First-principles data

HfBi2SrO6 (space group R3, rhombohedral) (P = 3 GPa) was studied in r²SCAN, where its lowest Γ-point phonon frequency excluding acoustic modes (imaginary reported as negative) equals 76.30 1/cm.
Within HSE06, GaZn3 (space group P-1, triclinic) is found to have a volume per atom of 16.1 A^3/atom.
Mo2SrBaO8 (space group Pm, monoclinic) (under biaxial strain of -0.8% in the (100) plane) was studied in r²SCAN, where its strain energy per atom equals 0.302 meV atom⁻¹ and its half-trace of the in-plane stress tensor (compression negative) equals -0.368 GPa.
Within PBEsol, PtAg5 (space group P-6m2) is found to have a polycrystalline shear wave velocity of 1.858 km/s and a θ_D^el of 245.8 K.
Ir7Fe (space group Fm-3m, cubic) (P = 10 GPa) was studied in BEEF-vdW (remark: not the ground state), where its magnetization M equals 0.49 μ_B/atom.
Within TM, ZrSrAs2O8 (space group C2/m, monoclinic) (remark: doubtful) is found to have an electron band mass of 0.97 m_e.
Within rev-vdW-DF2, Sn3Pb3S2Se4 (space group P-3m1, trigonal) (uniaxial [1-100] strain of +2.25%) is found to have a theoretical E_gap of 0.00 eV.
bismuth oxytelluride (space group I4/mmm, tetragonal) (under biaxial strain of +0.8% in the (001) plane) was studied in MACE-MPA-0 (machine-learned potential) (remark: without LO-TO splitting), where its ω_max(Γ) equals 389 1/cm.